According to SevenNet-l3i5 (machine-learned potential), Ge2O6SnTi (space group Amm2) has an energy of formation of -1.69 eV per atom.
According to SevenNet-0 (machine-learned potential), CoCuVY (space group Amm2) has an energy of formation of 0.11 eV per atom.